First-principles data

- Ag (110) with an YAlO3 (100) overlayer: r2SCAN+rVV10 (remark: this method missed its lab check) out-of-plane static εr of the film 15.9
- P63mc BeO(11-20) on Fm-3m VN(100): r2SCAN+rVV10 (remark: this method missed its lab check) out-of-plane static εr of the film 6.70
- Pca21 HfO2(210) on P63/mmc Ti(0001): r2SCAN+rVV10 (remark: this method missed its lab check) out-of-plane static εr of the film 19.9
- Pd (111) with a BaF2 (111) overlayer: r2SCAN+rVV10 (remark: this method missed its lab check) out-of-plane static εr of the film 7.40
- Pd (100) with a CaZrO3 (010) overlayer: r2SCAN+rVV10 (remark: it rests on a soft mode; this method missed its lab check) out-of-plane static εr of the film 47.1
- hexagonal Co (0001) with a SrF2 (111) overlayer: r2SCAN+rVV10 (remark: this method missed its lab check) out-of-plane static εr of the film 6.39
- Ta (110) with an orthorhombic SrZrO3 (001) overlayer: r2SCAN+rVV10 (remark: it rests on a soft mode; this method missed its lab check) out-of-plane static εr of the film 31.1
- RuO2 (100) with a MgO (100) overlayer: r2SCAN+rVV10 (remark: this method missed its lab check) out-of-plane static εr of the film 9.81
- VN (100) with a LaLuO3 (100) overlayer: r2SCAN+rVV10 (remark: this method missed its lab check) out-of-plane static εr of the film 25.5
- monolayer HfSe2 with a hexagonal BN (0001) overlayer: r2SCAN+rVV10 (remark: this method missed its lab check) out-of-plane static εr of the film 3.26
- VN (100) with a SrF2 (111) overlayer: r2SCAN+rVV10 (remark: this method missed its lab check) out-of-plane static εr of the film 6.39
- R-3c Al2O3(01-12) on Pnma NiSi(001): r2SCAN+rVV10 (remark: this method missed its lab check) out-of-plane static εr of the film 9.90
- Pt (100) with a TiO2 (112) [I41/amd] overlayer: r2SCAN+rVV10 (remark: it rests on a soft mode; this method missed its lab check) out-of-plane static εr of the film 46.8
- monolayer GaSe with a SiO2 (101) [P41212] overlayer: r2SCAN+rVV10 (remark: this method missed its lab check) out-of-plane static εr of the film 4.08
- I41/amd HfSiO4(110) on Fm-3m TaN(100): r2SCAN+rVV10 (remark: this method missed its lab check) out-of-plane static εr of the film 11.4
- Mo (111) with a cubic C (111) overlayer: r2SCAN+rVV10 (remark: this method missed its lab check) out-of-plane static εr of the film 5.91